First-principles data

K2NaTa3O9 [P-3m1], -2.4% biaxial strain in the (0001) plane, other dimensions held
functional: DFT (PBEsol)
computed smallest direct gap: 2.505 eV

orthorhombic WO$_{3}$ [Pbcn], P = 4 GPa
functional: r2SCAN+SOC
computed smallest direct gap: 1.930 eV
measured: WO3 (P21/c) at ambient pressure: smallest direct gap 3.5 eV (direct optical gap, photoelectrochemical)

Al2 Ru1 Ti1 [F$\bar{4}$3m]
functional: QSGW
computed smallest direct gap: 0.840 eV

Ba2GaNbO6 [P4/mmm], -2.4% uniaxial strain along [100], other dimensions held
functional: DD-RSH-CAM
computed smallest direct gap: 3.462 eV

Bi1 In2 O8 Sb1 [Immm]
functional: hybrid DFT (HSE06)
computed smallest direct gap: 1.254 eV

In3GaAl2As6 [Cm]
functional: r2SCANh
computed smallest direct gap: 1.287 eV
median energy of the optical transitions: 4.667 eV

Al5 Ga1 P6 [P31m], uniaxial strain ∥ [11$\bar{2}$0]: +1%
functional: DFT (PBEsol)
computed smallest direct gap: 2.015 eV

Al4 Ba1 Ca1 Se4 Te4 [C222], uniaxial strain ∥ [010]: -0.75%
functional: EV93
computed smallest direct gap: 2.709 eV

Be1 Hg1 Se3 Zn1 [Cm]
functional: DFT (LDA)
computed smallest direct gap: 0.693 eV

Al5 As1 In1 Sb5 [P3m1]
functional: DFT (r2SCAN)
computed smallest direct gap: 0.269 eV

As1 F5 Fr2 O1 [I4mm], P = 1.5 GPa
functional: hybrid DFT (HSE06)
computed smallest direct gap: 5.343 eV

wurtzite ZnO
functional: DFT (PBEsol)
computed smallest direct gap: 0.722 eV
measured: band gap 3.35 eV (wurtzite, 300 K, direct)

Bi5 S4 Sb1 Te5 [P3m1], (0001)-plane biaxial strain: +1%
functional: SG4
computed smallest direct gap: 0.219 eV

Cd1 Hg1 Te8 Zn6 [Cm]
functional: PBEsol0
computed smallest direct gap: 2.000 eV

Cd1 Cl6 Cs1 Y1 [P312]
functional: DD-PBE0
computed smallest direct gap: 7.451 eV

Mg2 O6 Sc1 Ta1 [R3]
functional: hybrid DFT (HSE06)
computed smallest direct gap: 6.241 eV
hole mass (harmonic mean over directions): 2.053 m_e

Al1 Ga1 N4 Y2 [C2/m], in the unit cell of Y$_{2}$ScAlN$_{4}$
functional: hybrid DFT (HSE06)
computed smallest direct gap: 2.716 eV

Ga1 In1 S1 Se1 [Pmn2$_{1}$], (001)-plane biaxial strain: -1%
functional: HSE06@PBE
computed smallest direct gap: 2.370 eV

C$_{6}$H$_{6}$N$_{2}$O$_{4}$Se [Cc]
functional: DFT (LDA)
computed smallest direct gap: 2.692 eV

GaAl4N5 [I-4], +1% uniaxial strain along [110]
functional: DFT (PBEsol)
computed smallest direct gap: 3.505 eV

CO2 [P42/mnm]
functional: optPBE-vdW
computed smallest direct gap: 6.835 eV

C$_{16}$H$_{12}$O$_{2}$Se$_{9}$ [P$\bar{1}$], in the unit cell of C$_{16}$H$_{12}$O$_{2}$S$_{9}$
functional: DD-PBE0
computed smallest direct gap: 2.109 eV

Cl5 Sb1 [P2$_{1}$/c], P = 4 GPa
functional: HSE06+D3(BJ)
computed smallest direct gap: 2.921 eV
hole mass (harmonic mean over directions): 2.176 m_e

C$_{6}$H$_{14}$Cl$_{2}$N$_{2}$O$_{2}$Zn [P$\bar{1}$], P = 6 GPa
functional: r2SCAN+D3(BJ)
computed smallest direct gap: 4.412 eV

KNaCdSnS4 [I-4], +2.25% shear strain between [100] and [001]
functional: WC
computed smallest direct gap: 1.936 eV

CdSnO2 [Pmn21], -0.75% uniaxial strain along [010]
functional: SCAN
computed smallest direct gap: 0.918 eV

Cl2 Nb1 O1 [C2/m]
functional: DD-r2SCANH
computed smallest direct gap: 2.324 eV

C4H5ClN2O4 [P21/c], at 6 GPa
functional: revPBE0
computed smallest direct gap: 5.641 eV

Cl2 Hg1 Pb2 S2 [C2/m]
functional: SCAN+rVV10
computed smallest direct gap: 2.466 eV

Ba2 O1 P1 Sb1 Zn2 [Cm]
functional: DFT (r2SCAN)
computed smallest direct gap: 0.710 eV

AlGaN2 [P3m1], -2.4% uniaxial strain along [11-20]
functional: hybrid DFT (HSE06)
computed smallest direct gap: 3.734 eV
hole mass (harmonic mean over directions): 0.645 m_e

As1 K1 Li1 Tl1 [R3m]
functional: hybrid DFT (HSE06)
computed smallest direct gap: 1.256 eV